formula, symmetry, system, theory, remark, work function [eV]
Ti2TaIr, -, "(110)-oriented film, about 9 Å thick", BLYP, -, 3.29
InGa2Te3, -, "neutral Ga(Te) defect (site 6 of 6) in a sheet, 36-atom cell", PBEsol, doubtful, 4.67
ScMnSi(001) slab, P4/nmm, 13.3 Å film, PBEsol, -, 3.33
ThAu2Si2(100) slab, I4/mmm, 8.6 Å film, r²SCAN+SOC, -, 4.42
TaNi5(110) slab, C2/m, 12.8 Å film, HSE06, -, 4.70
Ta5Co(100) slab, C2/m, 4.8 Å film, HSE12s, doubtful, 3.78
Nb2FeGa3(10-10) slab, P63/mmc, 4.4 Å film, PBEsol, -, 4.10
Fe5Ge(11-20) slab, P-3m1, 8.0 Å film, r²SCAN, -, 4.71